First-principles data

prereaction complex for the ligand exchange Rh(CH2CHCH2)(CO)2(g) + In(CH3)3(g) → Rh(CH3)(CO)2(g) + In(CH2CHCH2)(CH3)2(g), 2S+1 = 1 by ωB97M-V//ωB97X-D3(BJ) (remark: not checked against measurements) => H_rel (298 K, separated reactants as zero) -50.9 kJ mol⁻¹